First-principles data

amorphous In-Ga-Zn oxide (In:Ga:Zn = 1:3:2), O atom (neighbours Ga at 1.81 Å (which has 4 O), Zn at 1.95 Å (4 O), In at 2.11 Å (5 O)), defect-free, quenched sample 7, 1 eV broadening, energy scale calibrated to ZnO's measured peak; r2SCAN with a full core hole (remark: not checked against measurements; a learned potential made the glass); peak cross-section of the O K-edge absorption (1st of 4 peaks) 1.11 Mb; peak cross-section of the O K-edge absorption (2nd of 4 peaks) 0.68 Mb; peak cross-section of the O K-edge absorption (3rd of 4 peaks) 0.63 Mb; peak cross-section of the O K-edge absorption (4th of 4 peaks) 0.37 Mb
rutile titanium dioxide (space group P4_2/mnm), point defect Ni_{Ti}, charge +1, spin 1/2, about C1 symmetry, nucleus: Ti with 6 O at 1.80 to 2.19 Å, 2.19 Å from the atom with the most spin; PBEsol on HSE06 geometries (remark: hardly checked against measurements for such a metal; this charge is never the stable one; the ground state is unsure); isotropic ⁴⁷Ti hyperfine coupling a 1.60 MHz; axial ⁴⁷Ti hyperfine coupling b (A∥ = a + 2b) 0.10 MHz